Calculated properties

With r²SCAN, we obtain for Co6HfBP3 (P-6m2) a largest atomic moment of 0.66 μB, a magnetisation of 0.27 T, a size of the spin polarisation at Fermi level of 16 % and a lead of parallel spins over the best other order of 5 meV per magnetic atom.

Calculations on NiCoO(PO4) (C2/c) with r2SCAN+rVV10 yield a largest atomic moment of 1.63 μB and a magnetisation of 0.00 T.